Calculated properties

- Mg2Si (Fm-3m), +2% (111) biaxial strain: N12 lowest optical phonon at the zone centre (negative if imaginary) 250.3 cm⁻¹
- CaLaAsTe (R3m), cell parameters taken from CaLaAsSe: r2SCAN+D3(BJ) lowest optical phonon at the zone centre (negative if imaginary) 112.9 cm⁻¹, mean electronic relative permittivity 9.501, long-wavelength refractive index (mean over directions) 3.082
- SrCaWMoO8 (I-4): DFT-r2SCAN lowest optical phonon at the zone centre (negative if imaginary) 87.76 cm⁻¹
- Sb2Se2Te (R-3m): rVV10 lowest optical phonon at the zone centre (negative if imaginary) 42.68 cm⁻¹
- Ca2GeSiN4 (I-4): r2SCAN+D3(BJ) lowest optical phonon at the zone centre (negative if imaginary) 154.5 cm⁻¹, mean electronic relative permittivity 4.916, long-wavelength refractive index (mean over directions) 2.217, birefringence (extraordinary less ordinary index) -0.061
- Ti4NbC4 (I4/m): DFT-r2SCAN lowest optical phonon at the zone centre (negative if imaginary) 177.2 cm⁻¹
- VAs4 (C2/c): PET-OMat-S (machine-learned potential) lowest optical phonon at the zone centre (negative if imaginary) 81.02 cm⁻¹
- LuCoC2 (Amm2): DFT-PBEsol lowest optical phonon at the zone centre (negative if imaginary) 176.2 cm⁻¹
- BaAl3Si (I4mm): PET-MAD-S 1.6 (machine-learned potential) lowest optical phonon at the zone centre (negative if imaginary) 120.7 cm⁻¹
- Fe2Mn2Al (R-3m): DFT-r2SCAN lowest optical phonon at the zone centre (negative if imaginary) 175.3 cm⁻¹
- Cs2OsO2F4 (C2/m): DFT-r2SCAN lowest optical phonon at the zone centre (negative if imaginary) 56.93 cm⁻¹, mean electronic relative permittivity 2.613, long-wavelength refractive index (mean over directions) 1.617
- MoPd4 (I4/m), +2% (001) biaxial strain: DFT-PBEsol lowest optical phonon at the zone centre (negative if imaginary) 143.0 cm⁻¹